DFT results

compound  space group  system  theory  remark  principal ⁸⁷Sr hyperfine value (smallest in size) [MHz]  principal ⁸⁷Sr hyperfine value (middle in size) [MHz]  principal ⁸⁷Sr hyperfine value (largest in size) [MHz]
o-HfO2  Pca21  Sr_Hf–Sr_Hf complex, charge -1, spin 1/2, about C1 symmetry, nucleus: Sr with 8 O at 2.31 to 3.12 Å, part of the defect, 3.35 Å from the atom with the most spin  HSE06  the electron may be partly the host's own; the isotropic part lacks core polarization  0.07  0.08  -0.09